Computed values

Within r2SCAN+rVV10, Pm-3m ScAl3(111) on P63/mmc WSe2(0001) (remark: this method failed a lab check: work of separation) is found to have a W_sep of 0.38 J/m^2.

Within r2SCAN+rVV10, a film of rhombohedral LaAlO3(10-14) on cubic AlP(110) is found to have a W_sep of 2.08 J/m^2, a shortest distance across the interface of 1.79 Å and an interfacial dipole energy of -2.10 eV.

a film of orthorhombic OsAs2(101) on stannite Cu2CdSnTe4(001) was studied in r2SCAN+rVV10, where its W_sep equals 1.40 J/m^2, its shortest distance across the interface equals 2.51 Å and its interfacial dipole energy equals 0.16 eV.

a film of rhombohedral PdCoO2(0001) on cubic RuSi(100) was studied in r2SCAN+rVV10 (remark: this method failed a lab check: work of separation), where its W_sep equals 4.69 J/m^2.

a film of orthorhombic Mo2C(010) on fcc Co(100) was studied in r2SCAN+rVV10, where its W_sep equals 4.61 J/m^2, its shortest distance across the interface equals 1.92 Å and its ΔΦ (Mo2C relative to Co) equals -0.16 eV.

Within r2SCAN+rVV10, a film of cubic BeS(110) on rhombohedral CaPtF6(01-12) is found to have a W_sep of 0.62 J/m^2, a shortest distance across the interface of 1.57 Å and an interfacial dipole energy of 0.74 eV.

Within r2SCAN+rVV10, I4/mmm Pt2Si(112) on R-3m B(11-20) (remark: this method failed a lab check: work of separation) is found to have a W_sep of 2.49 J/m^2.

Within r2SCAN+rVV10, Im-3m Fe(110) on R3m NiS(11-20) is found to have a W_sep of 3.13 J/m^2, a shortest distance across the interface of 2.25 Å and a ΔΦ (Fe relative to NiS) of -0.61 eV.

Within r2SCAN+rVV10, a film of tetragonal SnO2(100) on tetragonal PdS(101) is found to have a W_sep of 0.85 J/m^2, a shortest distance across the interface of 2.07 Å and an interfacial dipole energy of 0.94 eV.

Within r2SCAN+rVV10, a film of rhombohedral LiPb(01-12) on orthorhombic AuSn4(110) is found to have a W_sep of 0.98 J/m^2, a shortest distance across the interface of 2.66 Å and a ΔΦ (LiPb relative to AuSn4) of -0.69 eV.

Ag(111)/V-terminated VB2(0001) was studied in r2SCAN+rVV10, where its W_sep equals 3.24 J/m^2, its work of adhesion W_ad (at most 2γ_metal) equals 2.48 J/m^2, its Young–Dupré contact angle equals 0 deg and its separation between the metal and substrate slabs equals 2.23 Å.

P63/mmc Cd(0001) on R-3m Bi(0001) was studied in r2SCAN+rVV10, where its W_sep equals 0.59 J/m^2, its shortest distance across the interface equals 3.09 Å and its ΔΦ (Cd relative to Bi) equals -0.28 eV.

a two-layer Sb2Se3 slab was studied in r2SCAN+rVV10 (remark: this method failed a lab check: work of separation), where its work of separation W_sep equals 0.307 J/m^2.

a film of rhombohedral KLaO2(0001) on rhombohedral Sb2TeSe2(0001) was studied in r2SCAN+rVV10, where its W_sep equals 0.31 J/m^2, its shortest distance across the interface equals 3.54 Å and its interfacial dipole energy equals -2.24 eV.

a film of orthorhombic BaCl2(100) on rhombohedral NaTmS2(0001) was studied in r2SCAN+rVV10, where its W_sep equals 0.36 J/m^2, its shortest distance across the interface equals 2.66 Å and its interfacial dipole energy equals 2.05 eV.

Within r2SCAN+rVV10, a film of rhombohedral Ni3Se2(10-11) on monoclinic Al2O3(100) (remark: this method failed a lab check: work of separation) is found to have a W_sep of 0.39 J/m^2.